First-principles data

Cu3(OH)2F4 in P21/c by DFT (r2SCAN) → bulk/shear modulus ratio 2.10, compressional wave velocity 4.89 km/s, transverse speed of sound 2.64 km/s, vm 2.95 km/s, Debye temperature θD 406 K, κph,min 1.2 W/m·K